First-principles data

Within r²SCAN, Ba₃Mo₂As₄ [No. 12] is found to have an atomic volume of 30.2 Å³ per atom.
Within r2SCAN+U, Cd₄Zn₇CoMo₁₂O₄₈ [No. 1] is found to have a calculated band gap of 3.38 eV.
ScAsO₄ [No. 109] was studied in DD-r2SCANH with spin-orbit coupling, where its lowest direct band-to-band transition energy minus band gap in DD-r2SCANH equals 0.00 eV.
Mn₂AlGe₂ [No. 129] was studied in r²SCAN, where its net magnetization equals 0.00 μ_B/atom.
BaNiAlSi₂ [No. 187] was studied in r²SCAN, where its formation energy per atom equals -0.53 eV per atom.
Within PBEsol+DMFT at 600 K, V₂B₂O₅ [No. 2] (double counting: following, bands: pbesol, kelvin: 600) is found to have a proportion of states on the magnetic ions at the poorer edge of the DMFT band gap, defined as 0 if the gap is absent or set by a broad band of 60 %.
Within r²SCAN, Ca₂ZrO₃ [No. 139] is found to have an atomic volume of 12.9 Å³ per atom.
Within G0W0 with the Bethe-Salpeter equation (from r2SCAN), LiMgHfNbO6 [R3] is found to have a G0W0-BSE energy of the first direct exciton of 4.93 eV and a calculated exciton binding energy Eb accounted for in the optical band gap of 1.14 eV.
IrSF [No. 59] was studied in r2SCAN+rVV10, where its ρ_calc equals 8.92 g cm⁻³, its E_hull (compound itself excluded from the hull) equals 39 meV per atom and its cohesive energy Ec equals 4.82 eV per atom.
Au₂ZrOSe₄ [No. 11] was studied in r2SCAN+rVV10, where its atomic volume equals 22.9 Å³ per atom.
Ruddlesden–Popper Sr₄Cr₃O₁₀ was studied in r²SCAN, where its site magnetic moment (max.) equals 1.71 μ_B, its magnetisation μ0M equals 0.00 T and its absolute value of the spin polarization at EF equals 0.00 %.
ErFe₃N₄ [No. 38] was studied in r²SCAN (remark: 4f moments left out), where its site magnetic moment (max.) equals 3.23 μ_B, its magnetisation μ0M equals 0.00 T and its absolute value of the spin polarization at EF equals 0.00 %.